Calculated properties

Compound; System; Method; Remark; Molecular adsorption energy (negative if bound) [eV]
α-cristobalite SiO2(101) (Si-H coverage 4.9 nm⁻²); RuO4 adsorbed, 1.63 nm² cell; HSE06-D3(BJ)//r²SCAN+rVV10; "not checked against measurements; a lower, reacted state exists"; -0.38
(110) face of tungsten with a half monolayer of atomic oxygen adsorbed in threefold hollow positions (2×1 periodicity); tricarbonyl(trimethylenemethane)ruthenium adsorbed, 1.13 nm² cell; r²SCAN+rVV10; "not checked against measurements; a bond of the adsorbed molecule is much longer than in the gas; a lower, reacted state exists"; -1.16
pristine TiN(100); "tricarbonyl(trimethylenemethane)ruthenium adsorbed on a full inhibitor layer of trimethoxy(phenyl)silane (bound by SiPh(OMe)3 → SiC8H11O2* + CH3O*; 1.1 per nm²), less one molecule per cell,, 1.78 nm² cell"; r²SCAN+rVV10; "not checked against measurements; its electronic state is in doubt"; -1.03
clean (0001) facet of Ru; "bis(cyclopentadienyl)dimethylhafnium adsorbed on a full inhibitor layer of butanethiol (bound by BuSH → C4H9S* + ½ H2; 5.7 per nm²), less one molecule per cell,, 1.57 nm² cell"; rev-vdW-DF2//r²SCAN+rVV10; not checked against measurements; -0.61